Computed values

Task: estimate the HSE06 hybrid DFT result for Be4CN8Si3 [C2].
Answer: volume 7.7 Å³/atom

Task: estimate the GGA-PBEsol result for AsBa8PRh2 [P-1].
Answer: density of states within about 0.4 eV of the Fermi level 0.707 states/eV per atom and energy of mixing from Ba4RhP and Ba4RhAs in the C2/m structure 0.569 meV/atom

Q: What does v2-sregTM give for the (010) surface of AlGa2Li3O6 [Cm] (13.8 Å film)?
A: The electron affinity is 4.17 eV.

Task: estimate the HSE06 hybrid DFT result for the (100) surface of Ni7Ge2Si [I4/mmm] (5.4 Å film).
Answer: work function 4.57 eV

Q: What does r2SCAN meta-GGA give for the (100) surface of AgBGeO4 [I-4] (9.7 Å film)?
A: The ionization energy is 5.48 eV.

Q: What does MS1 give for VP4 [C2/c]?
A: The theoretical band gap is 0.00 eV.

Q: What does GGA-PBEsol give for the (100) surface of stannite-type CdCu2SiTe4 (9.1 Å film) (remark: doubtful: the cells may differ in a second way, such as a distortion that only some of them made, so their differences needn't come from the stated change)?
A: The ionization energy is 5.04 eV.

Q: What does TASK give for the (100) surface of CdCsInP2 [C2/m] (6.8 Å film)?
A: The electron affinity is 1.37 eV.

Q: What does GGA-PBEsol give for V_Cu⁰ (5-fold site) in Cu3La2MgZn4 [P-4m2] (30-atom cell)?
A: The density of states within about 0.4 eV of the Fermi level is 0.685 states/eV per atom.

Task: estimate the r2SCAN meta-GGA result for V_C⁰ (next to 4 Si) in CSi4Sn [Cm] (36-atom cell).
Answer: mean outward shift of the defect site's first shell of neighbours -0.004 Å and largest shift of a host atom 0.321 Å

Q: What does GGA-PBEsol give for CrPt5 [Cm]?
A: The volume is 14.6 Å³/atom.

Q: What does PBEsol+U give for Mg2ZnNiO4 [Cmmm] (remark: not the ground state)?
A: The largest spin moment on one atom is 1.723 μB and the energy of mixing from Mg3NiO4 and Zn3NiO4 in the Cmmm structure is -7.036 meV/atom.